First-principles data

Crystal	Space group	System	Theory	Remark	net magnetization [μ_B/atom]	measured
Ni₃Fe	-	slab cut parallel to the (111) plane, thickness of about 8 Å, with substitution of the outermost Ni by Pd	PBEsol	doubtful	0.17	-
GdN	-	(001) film, about 12 Å thick, with Y for the outermost Gd	PBE	-	2.10	-
CrSiTe₃ (chromium silicon telluride)	R3̄, rhombohedral	2D form, 2L	rev-vdW-DF2	-	0.60	-
FeCoNi (010)	Imm2, orthorhombic	7.0 Å slab	LDA	-	1.55	-
FePdSnPb₃	C2, monoclinic	-	PBEsol	-	0.36	-
B2 NiMn	Pm3̄m, cubic	-	PBEsol	-	2.16	-
NdOI	P4/nmm, tetragonal	2D form, 1-layer-thick film	PBE+D3(BJ)	-	1.00	-
CoIr	P4/mmm, tetragonal	-	r2SCAN	-	1.40	-
TiVO₄	Cmcm, orthorhombic	-	r2SCAN	-	0.17	-
Zr₂TaRuO₈	Imm2, orthorhombic	-	SCAN	-	0.08	-
Li₂VMoO₄ (010)	C2/m, monoclinic	4.1 Å slab	PBEsol	-	0.08	-
K₂ReI₃Cl₃	Fmm2, orthorhombic	-	r2SCAN	-	0.33	-
Sr₂FeO₄	-	slab cut parallel to the (001) plane, ~12 Å thick, indexed on the ordered crystal's axes, outermost Sr replaced by Mg	PBEsol	-	0.45	-
C14 TaCo₂ (101̄0)	P6₃/mmc, hexagonal	8.3 Å slab	r²SCAN+rVV10	-	1.05	-
half-Heusler NiMnSb	-	-	LDA	-	1.33	saturation moment per atom = 1.3 μB (half-Heusler, approximate value)
TiMo₃C₄	P6̄m2, hexagonal	-	PBEsol	-	0.09	-
Fe2PtPd	P4/mmm	(110) surface, 3.8 Å film	PBE	-	1.76	-
CaMn₂P₂ (112̄0)	P3̄m1, trigonal	5.6 Å slab	r2SCAN	-	1.24	-
MnZnS₂ (112̄0)	P3m1, trigonal	5.8 Å slab	r2SCAN	not the ground state	1.25	-
CsCl-type GdZn	-	-	PBEsol	-	3.74	saturation moment per atom = 3.75 μB (printed per Gd atom)
MnAs	Pnma	-	PBE	-	0.81	MnAs (NiAs type, P63/mmc): saturation moment per atom = 1.7 μB (extrapolated to 0 K, magnetization)
CoAu	P4/mmm, tetragonal	-	PBEsol	-	0.87	-
CoPt3Ni2	P4/mmm	(110) surface, 7.5 Å film	PBEsol	-	0.69	-
L21 Co₂MnSi	-	-	LDA	-	1.25	saturation moment per atom = 1.27 μB